Crystal, Symmetry, experimental value, Method, Remark, Elastic Debye temperature [K]
Al4NPAs2, Cm, -, DFT (PBE), doubtful, 463.4
monoclinic NiZnO2, "Cm, #8", -, rigid-ion Morse (force field), not the ground state, 376.6
orthorhombic InAl2As3, "C222, #21", -, MACE-MPA-0+D3(BJ) (machine-learned potential), -, 291.2
cubic Co (cobalt), "Fm-3m, #225", Debye temperature 410 K (cubic), DFT (PBE), -, 512.5
cubic perovskite KMnF3, Pm-3m, "Debye temperature 408.7 K (perovskite, single crystal, 298 K, from elastic constants, from Hill average velocities, ultrasonic pulse)", DFT (PBE), -, 383.4
hexagonal TiSiC2, "P6_3mc, #186", -, DFT (PBE), -, 688.0
cubic Cd3SnS4, "Pm-3m, #221", -, DFT (PBEsol), -, 297.2
cubic VCr2Sn, "Fm-3m, #225", -, DFT (LDA), doubtful, 439.5
MgAl, P-6m2, -, DFT (PBE), -, 388.9
rhombohedral AuGaSe2, "R3m, #160", -, DFT (PBE), -, 135.2
orthorhombic TlCl (thallium(I) chloride), "Cmcm, #63", TlCl (Pm-3m): Debye temperature 124 K, rev-vdW-DF2, -, 107.5
orthorhombic In3AlSb2P2, "Amm2, #38", -, PET-OMat-S+D3(BJ) (machine-learned potential), -, 247.9